Simulation summary

| compound | system | functional | nearest surface Mo distance from adsorbate N [angstrom] | intramolecular N–H bond length of the adsorbed species [angstrom] |
|---|---|---|---|---|
| NH2 on the (110) surface of molybdenum precovered with 1.1 C6H6 species per nm² | 1.75 nm² cell | rev-vdW-DF2 | 2.18 | 1.02 |